Calculations on Ni3Mn (space group P4/mmm, #123) (uniaxially strained by -0.8% along [001]) with DFT (PBE) yield an a-axis length of 2.521 angstrom, a unit-cell parameter c of 7.028 angstrom, a calculated density of 8.591 g/cm^3, an average nearest-neighbor distance of 2.498 angstrom, a d_min(Ni–first shell) of 2.493 angstrom and a maximum first-shell Ni–neighbour separation r_max of 2.521 angstrom. Calculations on WHf2SiO8 (space group Pm) (at 4.5 GPa) with DFT (r2SCAN) yield an a-axis length of 4.656 angstrom, a b-axis length of 2.975 angstrom, a unit-cell parameter c of 9.339 angstrom, a calculated density of 8.945 g/cm^3, an average nearest-neighbor distance of 1.913 angstrom and a d_min(W–first shell) of 1.937 angstrom. With PBE+U, we obtain for Gd4Ti3O12 (space group R-3) an a-axis length of 5.509 angstrom and a unit-cell parameter c of 25.69 angstrom. With DFT (PBEsol), we obtain for Cu5Co6Ru3 (space group P3m1, #156) an a-axis length of 2.555 angstrom, a unit-cell parameter c of 28.48 angstrom, a calculated density of 10.05 g/cm^3, an average nearest-neighbor distance of 2.478 angstrom, a d_min(Co–first shell) of 2.404 angstrom and a maximum first-shell Co–neighbour separation r_max of 2.555 angstrom. With DFT (PBEsol), we obtain for Co4MoTi (space group F-43m, #216) (uniaxially strained by +1.5% along [111]) an a-axis length of 6.566 angstrom, a calculated density of 8.908 g/cm^3, an average nearest-neighbor distance of 2.440 angstrom, a d_min(Co–first shell) of 2.299 angstrom, a maximum first-shell Co–neighbour separation r_max of 2.345 angstrom and a mean transverse strain ε_trans of -0.379 %. With r2SCAN+rVV10, we obtain for BAs (space group P63/mmc, #194) an a-axis length of 3.368 angstrom, a unit-cell parameter c of 7.514 angstrom, a calculated density of 3.858 g/cm^3, an average nearest-neighbor distance of 1.944 angstrom, a d_min(B–first shell) of 1.944 angstrom and a maximum first-shell B–neighbour separation r_max of 1.944 angstrom. Experiment gives BAs (zincblende, F-43m) a density of 5.22 g/cm³ (300 K). With DFT (PBE), we obtain for 2H-SiC (space group P63mc) an a-axis length of 3.092 angstrom, a unit-cell parameter c of 5.074 angstrom, a calculated density of 3.170 g/cm^3 and an average nearest-neighbor distance of 1.893 angstrom. Experimentally, it has a = 3.08, c = 5.05 Å (2H (wurtzite)) and a density of 3.2 g/cm³ (2H wurtzite, single crystal, X-ray density, X-ray diffraction). With DFT (PBEsol), we obtain for AlInZn3O6 (space group R3m, #160) (pressure: 9 GPa) an a-axis length of 3.227 angstrom, a unit-cell parameter c of 41.16 angstrom, a calculated density of 5.824 g/cm^3, an average nearest-neighbor distance of 1.939 angstrom, a d_min(In–first shell) of 1.919 angstrom and a maximum first-shell In–neighbour separation r_max of 1.919 angstrom. Calculations on Hf2PbBaO6 (space group P4/mmm, #123) with DFT (PBEsol) yield an a-axis length of 4.132 angstrom, a unit-cell parameter c of 8.259 angstrom, a calculated density of 9.392 g/cm^3, an average nearest-neighbor distance of 2.231 angstrom, a d_min(Hf–first shell) of 2.043 angstrom and a maximum first-shell Hf–neighbour separation r_max of 2.087 angstrom. With DFT (PBEsol), we obtain for MnFeSSe (space group R3m, #160) ((10-10) in-plane biaxial strain of -2.4%) an a-axis length of 3.528 angstrom, a unit-cell parameter c of 16.02 angstrom, a calculated density of 6.563 g/cm^3, an average nearest-neighbor distance of 2.319 angstrom, a d_min(Mn–first shell) of 2.369 angstrom and a maximum first-shell Mn–neighbour separation r_max of 2.595 angstrom. Calculations on TaNb2TiO8 (space group Pm, #6) with DFT (PBE) yield an a-axis length of 4.856 angstrom, a b-axis length of 2.973 angstrom, a unit-cell parameter c of 9.734 angstrom, a calculated density of 6.412 g/cm^3, an average nearest-neighbor distance of 1.994 angstrom and a lattice angle β of the conventional cell of 90.82 degrees. Calculations on Pb2Co2Fe2Lu (space group Pnnm, #58) with DFT (PBE) yield an a-axis length of 6.851 angstrom, a b-axis length of 9.604 angstrom and a unit-cell parameter c of 3.874 angstrom.